Calculated properties

RuNiCu5Al in Pmm2, no. 25 by PBEsol -> volume 11.8 Å^3/atom
CoNi5In2 in I4/mmm, no. 139 by PBEsol -> polycrystalline transverse sound velocity 2.733 km/s, Debye temperature Θ_D from the average sound velocity 392.5 K
Hf4CrN4 in I4/m, no. 87 by PBEsol+SOC -> magnetic moment per atom 0.02 Bohr magnetons per atom
CBr4 phase II, at 8 GPa by HSE06+D3(BJ) -> electron effective mass m* 1.36 m_0
Rb2CdGeSe4 in I-4, no. 82 by PET-MAD-S 1.6 (machine-learned potential) -> lowest zone-centre optic mode frequency (negative when imaginary) 36.90 cm^-1
ordered Ta0.25Nb0.75Fe2 in R3m, no. 160, ferromagnetic by PBEsol -> calculated bandgap 0.00 eV
FePd2Se2 in Ibam, -2.4% uniaxial strain along [010], other dimensions held by HSE06 -> magnetic moment per atom 0.43 Bohr magnetons per atom
Ca2BO3F in R-3c, no. 167 by AM05 -> electron effective mass m* 0.61 m_0